Computed values

At the HSE06 level, Ag2Se (P4/nmm) shows a magnetic moment of 0.0 μB per atom.
According to r²SCAN, BaBiPo2Te (P4/nmm) has a width of the hyperbolic range of photon energy of 2.15 eV, a chroma C* of 10, a lightness L* of 85, a redness a* of -4, a yellowness b* of 9 and a least plasma energy over polarisations of 0.11 eV.
At the r²SCAN level, Li17Sr6Ni6 (Fm-3m) shows a magnetic moment of 0.0 μB per atom.
According to r²SCAN, CaNi3Zn2 (P6/mmm) has a formation energy of -0.3 eV per atom.
At the r²SCAN level, Cu3Se8 (R-3) shows a volume of 21 Å³ per atom.
At the r²SCAN, for the best-conducting or the mean polarisation level, NaPb3 (Pm-3m) shows an energy of the lowest plasmon for the best-conducting or the mean polarisation of 12.19 eV.
At the r²SCAN+rVV10 level, Bi5O4S2Cl3 (I4mm) shows an electrons' least distance to the next band, among the states near their edge of 0.34 eV and a holes' least distance to the next band, among the states near their edge of 0.64 eV.
At the optB86b-vdW level, TeSe2 (C2) shows a magnetic moment of 0.0 μB per atom.
At the r²SCAN level, CaTc2Si2 (I4/mmm) shows a magnetic moment of 0.0 μB per atom.
According to r²SCAN+rVV10, Tl2ZrCl6 (P21/c) has a volume of 27 Å³ per atom.
At the r²SCAN level, KGe2H (P3m1) shows a formation energy of -0.2 eV per atom.
At the r²SCAN level, Rb2AgCuI4 (I-42m) shows a formation energy of -1.0 eV per atom.